GGA-PBE predicts that Co₂P (dicobalt phosphide) (Fm3̄m) has a formation energy of -0.6 eV/atom. When Co2P (Pnma) is measured, the formation enthalpy is -45 kcal/mol (298 K).
optB88-vdW predicts that Na₂Au (I4/mcm) has a formation energy of -0.3 eV/atom.